## SnO2 (C2/m, no. 12)
DFT-LDA results
theoretical E_g (direct): 1.849 eV
measured: SnO2 (tetragonal, P42/mnm): band gap = 3.54 eV (300 K)